Simulation summary

## a free-standing (011) film of 8 cation layers cut from polar orthorhombic (Pca21) HfO2, polar axis c, with 1 × (OH⁻ added on the positive face and H⁺ added on the negative face) per 37 Å² cell
r2SCAN+rVV10 results
remark: not checked against measurements
interlayer relaxation between cation layers 1 and 2 relative to the bulk (numbered from the positive polar surface): -22.2 %
interlayer relaxation between cation layers 2 and 3 relative to the bulk (numbered from the positive polar surface): 10.8 %
interlayer relaxation between cation layers 3 and 4 relative to the bulk (numbered from the positive polar surface): -3.2 %
interlayer relaxation between cation layers 4 and 5 relative to the bulk (numbered from the positive polar surface): 2.5 %
interlayer relaxation between cation layers 5 and 6 relative to the bulk (numbered from the positive polar surface): -2.3 %
interlayer relaxation between cation layers 6 and 7 relative to the bulk (numbered from the positive polar surface): 4.7 %